Mo0.5W0.5Te2 on HfS2
functional: r2SCAN+rVV10 with HSE06 band edges
remark: unreliable, as it has next to no gap
conduction band offset (Mo0.5W0.5Te2 relative to HfS2): 1.126 eV

Mo0.5W0.5Te2/WSTe vdW heterojunction
functional: r2SCAN+rVV10 with HSE06 band edges
conduction band offset (Mo0.5W0.5Te2 relative to WSTe): -0.626 eV

MoTeSe/PtSSe vdW heterojunction
functional: r2SCAN+rVV10 with HSE06 band edges
conduction band offset (MoTeSe relative to PtSSe): -0.255 eV

PtSeTe/WSe2 vdW heterojunction
functional: r2SCAN+rVV10 with HSE06 band edges
conduction band offset (PtSeTe relative to WSe2): -0.197 eV

ZrSe3/WSi2N4 vdW heterojunction
functional: r2SCAN+rVV10 with HSE06 band edges
conduction band offset (ZrSe3 relative to WSi2N4): -1.601 eV

MoO3/MoSe2 vdW heterojunction
functional: r2SCAN+rVV10 with HSE06 band edges
remark: unreliable, as it has next to no gap
conduction band offset (MoO3 relative to MoSe2): -1.546 eV

GaS on GeH
functional: r2SCAN+rVV10 with HSE06 band edges
conduction band offset (GaS relative to GeH): -0.359 eV

Mo0.75W0.25Te2/PtSTe vdW heterojunction
functional: r2SCAN+rVV10 with HSE06 band edges
conduction band offset (Mo0.75W0.25Te2 relative to PtSTe): 0.018 eV

Mo0.25W0.75Se2/MoSeTe vdW heterojunction
functional: r2SCAN+rVV10 with HSE06 band edges
conduction band offset (Mo0.25W0.75Se2 relative to MoSeTe): -0.171 eV

PtSTe/ZrS2 vdW heterojunction
functional: r2SCAN+rVV10 with HSE06 band edges
remark: unreliable, as it has next to no gap
conduction band offset (PtSTe relative to ZrS2): 0.974 eV

Mo0.5W0.5S2 on WSe2
functional: r2SCAN+rVV10 with HSE06 band edges
conduction band offset (Mo0.5W0.5S2 relative to WSe2): -0.481 eV

In2Se3-oct on PtSe2
functional: r2SCAN+rVV10 with HSE06 band edges
conduction band offset (In2Se3-oct relative to PtSe2): -1.178 eV

Mo0.25W0.75Te2/WTeSe vdW heterojunction
functional: r2SCAN+rVV10 with HSE06 band edges
conduction band offset (Mo0.25W0.75Te2 relative to WTeSe): 0.256 eV

GaGeTe/PtSeTe vdW heterojunction
functional: r2SCAN+rVV10 with HSE06 band edges
conduction band offset (GaGeTe relative to PtSeTe): -0.079 eV

PtSTe/WTe2 vdW heterojunction
functional: r2SCAN+rVV10 with HSE06 band edges
conduction band offset (PtSTe relative to WTe2): -0.149 eV

Mo0.25W0.75S2/HfSeS vdW heterojunction
functional: r2SCAN+rVV10 with HSE06 band edges
conduction band offset (Mo0.25W0.75S2 relative to HfSeS): 0.793 eV